DFT results

1. K3PtO2 in C2/m, #12: r2SCAN calculated VBM–CBM gap 0.20 eV
2. BaCdSn in C2/m, #12: HSE06 calculated VBM–CBM gap 0.00 eV
3. ThIr2B2 in Fddd, #70: r2SCAN calculated VBM–CBM gap 0.00 eV
4. Ca2CrSbO6 in P-31c, #163: r2SCAN+U calculated VBM–CBM gap 3.54 eV
5. OsSi4As3P in P1, #1: DD-r2SCANH with spin-orbit coupling calculated VBM–CBM gap 1.74 eV
6. Ac4Te5S in P2_1/m, #11: HSE06 calculated VBM–CBM gap 1.05 eV
7. K2LiCuO2 in Fmmm, #69: r2SCAN calculated VBM–CBM gap 1.64 eV
8. CsNa2AuS2 in Pnnm, #58: HSE06 calculated VBM–CBM gap 3.23 eV